DFT results

When chalcopyrite ZnGeAs$_{2}$ is calculated with r2SCAN+rVV10, the elastic tensor component C$_{33}$ is 112 GPa, the elastic tensor component C$_{44}$ is 57.7 GPa and the elastic tensor component C$_{66}$ is 56.6 GPa.